{"formula": "additional B atom in a-Ta4N5", "case": "averaged over structural models, ZPE neglected", "xc": "PBEsol on rescaled r²SCAN geometries", "remark": "not checked against measurements; a most stable site has a host atom moved to another place, and a lower one may have been missed; the chain of hops may not join up in DFT; for H in metallic glasses such barriers are mostly above the measured ones; a learned potential made the glass", "diffusivity activation energy (E_a) [eV]": 2.87}
{"formula": "additional Cl atom in a-Ta50N32O18", "case": "in one cell, at the highest saddle of the easiest endless path, with nearby atoms Ta 2.32, Ta 2.43, N 2.53, N 2.54, Ta 2.68, Ta 2.78 Å away, without zero-point energy", "xc": "RPBE on rescaled r²SCAN geometries", "remark": "not checked against measurements; a most stable site has a host atom moved to another place, and a lower one may have been missed; for H in metallic glasses such barriers are mostly above the measured ones; a learned potential made the glass", "diffusivity activation energy (E_a) [eV]": 4.04}
{"formula": "additional F atom in a-Ta2N", "case": "in one cell, at the highest saddle of the easiest endless path, with nearby atoms Ta 2.00, Ta 2.18, N 2.23, Ta 2.39, Ta 2.43 Å away, without zero-point energy", "xc": "r2SCAN meta-GGA", "remark": "not checked against measurements; a site's energy may be too low, if the glass itself settled; a most stable site has a host atom moved to another place, and a lower one may have been missed; for H in metallic glasses such barriers are mostly above the measured ones; a learned potential made the glass", "diffusivity activation energy (E_a) [eV]": 2.55}